First-principles data

We ran HSE06 on Y2CuO4 (space group Cmce) (remark: doubtful: it includes the strain energy of another functional's geometry) and found that its ΔEf is -2.77 eV per atom.
When BaMgY2O5 (space group Immm) is calculated with mBEEF (remark: doubtful: it includes the strain energy of another functional's geometry), the ΔEf is -3.46 eV per atom.
When Fe₅B₂Ge (space group I4/mcm) is calculated with PBEsol, the ΔEf is -0.29 eV per atom.
We ran SevenNet-l3i5 (machine-learned potential) on Ba₂Mg₆Si₃ (space group P6̄2m) and found that its ΔEf is -0.21 eV per atom.